Simulation summary

Formula	Symmetry	System	Theory	Result
Cs2SrF4	#139	at 1 GPa	r²SCAN+D4	calculated smallest direct gap 6.655 eV
La2Ni3Ge	#187	-	DFT (LDA)	lowest optical phonon at the zone centre (negative if imaginary) 76.98 cm⁻¹